GGA-PBEsol predicts that CdMgZn4Te6 (space group Cm) has a volume per atom of 29.8 A^3/atom.
GGA-PBEsol predicts that Sn2SSe2Te (space group No. 44) has an a-axis length of 7.432 angstrom, a length of lattice vector b of 7.991 angstrom, a cell length c of 10.91 angstrom, a ρ of 5.687 g cm⁻³, an average nearest-neighbor distance ⟨d_NN⟩ of 2.687 angstrom and a shortest interatomic distance of 2.575 angstrom.
HSE gives a neutral Sr vacancy (V_Sr) (11-fold site) in Sr6RhGa2 intermetallic (space group No. 157) (27-atom cell, from the pure elements) (remark: doubtful: it includes the strain energy of another functional's geometry) a formation energy of 1.17 eV.
MACE-MPA-0 (machine-learned potential) predicts that In2TaNbO8 (indium tantalum niobium oxide) (space group No. 5) has an isotropic shear modulus μ (Hill approximation) of 61.35 GPa, an isotropic Young's modulus in the Voigt–Reuss–Hill (VRH) scheme of 162.4 GPa, a highest Γ-point phonon frequency of the simulation cell of 800.5 cm^-1, an energy relative to the composition-weighted average of InTaO4 and InNbO4 in their C2 forms of 1.880 meV atom⁻¹, a Poisson's ratio from the Hill-averaged bulk and shear moduli of 0.324 and an aggregate compressional wave velocity V_P of 5.827 km s⁻¹.
GGA-PBEsol predicts that a (0001)-cut slab of Mg3Bi2 intermetallic (about 14 Å thick, with Sb for the outermost Bi) has an average nearest-neighbor distance ⟨d_NN⟩ of 2.864 angstrom, a thickness d from the bottommost to the topmost atom of 14.00 angstrom and a nearest-neighbour distance from a substitution site to the rest of the slab of 2.725 angstrom.
LDA predicts that the (100) surface of Ag2S3 (silver sulfide) (space group No. 43) (6.0 Å film) has an EA of 4.95 eV.
HSE gives a substitutional Ce impurity at the Ca site (Ce_Ca) in CaAl2O4 (calcium aluminum oxide) (space group No. 11) (1 in 4) (remark: doubtful: it includes the strain energy of another functional's geometry) an energy of substitution of 1.16 eV.
r²SCAN predicts that Ga substituting for B in Mg2CrRh5B2 (space group P4/mbm) (1 in 8) (remark: not the ground state) has a DOS within ~0.4 eV of E_F of 0.471 states/eV per atom, a spin polarisation in the vicinity of the Fermi level of 37.50 %, a cell spin magnetic moment of 10.86 μB and a maximum spin magnetic moment on a single atom of 2.939 μB.